DFT results

Within PBEsol on HSE06 geometries, a Nb dopant on a Hf site adjacent to a Si dopant on a Hf site (Nb$_\text{Hf}$–Si$_\text{Hf}$) in monoclinic hafnia (charge 0, spin 1/2, about C1 symmetry, nucleus: Hf with 7 O at 2.06 to 2.24 Å, 3.42 Å from the atom with the most spin) is found to have a Voronoi atomic spin population ρ of 0.011 electrons.

Zn on Si's site in 3C-SiC (F-43m) (3C polytype, charge -1, spin 1/2, about C3v symmetry, nucleus: Si with 4 C at 1.86 to 1.90 Å, 1.86 Å from the atom with the most spin, mean of 3 alike) was studied in PBEsol on HSE06 geometries, where its Voronoi atomic spin population ρ equals 0.008 electrons.

Within r2SCAN on HSE06 geometries, a Mg dopant on an Al site adjacent to an Y dopant on an Al site (Mg$_\text{Al}$–Y$_\text{Al}$) in AlN (aluminum nitride) (charge +1, spin 1, about C1 symmetry, nucleus: Y with 5 N at 2.14 to 2.83 Å, part of the defect, 2.19 Å from the atom with the most spin) is found to have a Voronoi atomic spin population ρ of 0.050 electrons.

Au on Si's site next to interstitial vanadium (V, which isn't a vacancy) in diamond cubic Si (Fd-3m) (charge -1, spin 3/2, about C3v symmetry, nucleus: Si with 4 Si at 2.32 to 2.43 Å and 1 V at 2.49 Å, 2.49 Å from the atom with the most spin, mean of 3 alike) was studied in DD-PBE0 on HSE06 geometries (remark: sensitive to the k-mesh), where its Voronoi atomic spin population ρ equals 0.087 electrons.